According to DFT (r2SCAN), In$_\text{Sn}$ in monoclinic La$_{3}$SnO$_{3}$ (C2/m, monoclinic) (site fraction 1/4) has a lattice constant a of 14.62 Å, a lattice constant b of 4.012 Å, a lattice constant c of 12.63 Å, a mean distance from the doped site to its 21 nearest neighbours of 3.879 Å and a change in volume per atom of -0.158 %.
According to hybrid DFT (HSE06), Ge$_\text{P}$ in monoclinic MgSnP$_{2}$O$_{8}$ (C2/m, monoclinic) (site fraction 1/6) has a lattice constant a of 8.013 Å, a lattice constant b of 5.301 Å, a lattice constant c of 6.556 Å, a mean distance from the doped site to its 4 nearest neighbours of 1.742 Å and a change in volume per atom of 0.598 %.
According to DFT (r2SCAN), monoclinic Ag$_{6}$CdBi$_{17}$S$_{30}$ (Cm, monoclinic) has a lattice constant a of 13.46 Å, a lattice constant b of 12.06 Å and a lattice constant c of 16.53 Å.
According to DFT (r2SCAN), Ru$_\text{W}$ in hexagonal WC (site fraction 1/18) has a lattice constant a of 2.910 Å, a lattice constant c of 2.828 Å, a mean distance from the doped site to its 6 nearest neighbours of 2.197 Å and a change in volume per atom of -0.422 %.